Calculated properties

ZrNbGe2Sb2 [P4mm], -2% biaxial strain in the (001) plane by DFT-LDA → DOS within ~0.2 eV of EF 0.268 states/eV per atom, E_strain 12.92 meV per atom, ⟨σ∥⟩ (tension positive) -5.391 GPa
CrSe2 [P-3m1, trigonal] by r2SCAN+rVV10 → DOS within ~0.2 eV of EF 0.496 states/eV per atom, mean Fermi speed 4.661 10⁵ m/s, electron spin polarization in an energy window around EF 52.72 %, maximum site-projected spin moment 2.760 μB
Nb2Pt3 [I4/mmm, tetragonal], keeping the Hf2Pt3 lattice by DFT (PBEsol) → DOS within ~0.2 eV of EF 1.064 states/eV per atom
CaInMgSc [F-43m, cubic] by LDA (VWN) → DOS within ~0.2 eV of EF 0.694 states/eV per atom, mean Fermi speed 2.864 10⁵ m/s
AsGa3Sb2 [P3m1, trigonal], at p = 2 GPa by r2SCAN+SOC → DOS within ~0.2 eV of EF 0.016 states/eV per atom
GePb5C2 [P3m1] by r2SCAN meta-GGA → DOS within ~0.2 eV of EF 0.294 states/eV per atom
BaAlAu2Ga [I-4m2], on the lattice of BaMgAu2Ga by AM05 → DOS within ~0.2 eV of EF 0.582 states/eV per atom
C54 Ge2Ti [Fddd, orthorhombic], (001) in-plane biaxial strain of -0.5% by optB86b-vdW → DOS within ~0.2 eV of EF 0.371 states/eV per atom, E_strain 0.601 meV per atom, ⟨σ∥⟩ (tension positive) -1.093 GPa
NiRu3Si2 [P-4m2, tetragonal] by DFT (PBEsol) → DOS within ~0.2 eV of EF 1.050 states/eV per atom, C11 248.9 GPa, C12 248.9 GPa, C13 172.0 GPa, C33 326.7 GPa, C44 15.42 GPa
Ga3La [Pmmn, orthorhombic] by r2SCAN meta-GGA → DOS within ~0.2 eV of EF 0.248 states/eV per atom
YScCu2 [P4/mmm] by r2SCAN meta-GGA → DOS within ~0.2 eV of EF 0.616 states/eV per atom, mean Fermi speed 4.744 10⁵ m/s, ħω_p (directional average) 4.830 eV, Drude plasma frequency for light polarized in the basal plane 5.174 eV, Drude plasma frequency for light polarized along c 4.055 eV, directionally averaged resistivity–mean free path product 11.48 10⁻¹⁶ Ω m²
Sc2TiN3 [Immm], on the lattice of Sc2ZrN3 by r2SCAN meta-GGA → DOS within ~0.2 eV of EF 0.279 states/eV per atom
BaAgGa3 [I4mm], +1.6% biaxial strain in the (001) plane by DFT (PBEsol) → DOS within ~0.2 eV of EF 0.437 states/eV per atom, ⟨σ∥⟩ (tension positive) 1.126 GPa
In2S [Cmcm, orthorhombic], (001) in-plane biaxial strain of -3% by optB86b-vdW → DOS within ~0.2 eV of EF 0.228 states/eV per atom
B2Pt3Y [P6/mmm, hexagonal] by AM05 → DOS within ~0.2 eV of EF 0.591 states/eV per atom
TaTiW4 [Cmm2, orthorhombic] by vdW-DF2 → DOS within ~0.2 eV of EF 0.942 states/eV per atom
Ag2CuS4Si [I-4, tetragonal] by r2SCAN+SOC → DOS within ~0.2 eV of EF 0.781 states/eV per atom
AsGeV [I4mm, tetragonal] by TM (remark: doubtful: the cell isn't fully relaxed) → DOS within ~0.2 eV of EF 0.538 states/eV per atom, mean Fermi speed 3.431 10⁵ m/s
Ti3Ag [P4/mmm] by DFT-LDA → DOS within ~0.2 eV of EF 1.071 states/eV per atom, mean Fermi speed 1.947 10⁵ m/s
Lu2TeS [R3m] by r2SCAN meta-GGA (remark: doubtful: the average over energy may be far from the value at the Fermi level itself, and can even change the other way) → DOS within ~0.2 eV of EF 0.148 states/eV per atom
Pd [Fm-3m], +1.5% biaxial strain in the (111) plane by DFT-LDA → DOS within ~0.2 eV of EF 2.257 states/eV per atom, mean Fermi speed 2.898 10⁵ m/s, ħω_p (directional average) 7.249 eV, Drude plasma frequency for light polarized in the basal plane 7.048 eV, Drude plasma frequency for light polarized along c 7.637 eV, directionally averaged resistivity–mean free path product 4.112 10⁻¹⁶ Ω m² [observed: unstrained Pd (Fm-3m): plasma energy = 5.67 eV (from infrared Drude fit, optical), plasma energy = 6.5 eV (crystalline, Drude fit), plasma energy = 5.5 eV]
Cu2Na [Fd-3m, cubic] by vdW-DF3-opt1 → DOS within ~0.2 eV of EF 0.266 states/eV per atom
AuPdSn [I4mm, tetragonal], keeping the AgAuSn lattice by DFT (PBEsol) → DOS within ~0.2 eV of EF 0.385 states/eV per atom, ħω_p (directional average) 6.925 eV, Drude plasma frequency for light polarized in the basal plane 7.081 eV, Drude plasma frequency for light polarized along c 6.603 eV, directionally averaged resistivity–mean free path product 9.811 10⁻¹⁶ Ω m², ab-plane ρ × λ 9.277 10⁻¹⁶ Ω m²
TiMoReS6 [Cm], at 4.5 GPa by DFT-LDA → DOS within ~0.2 eV of EF 0.201 states/eV per atom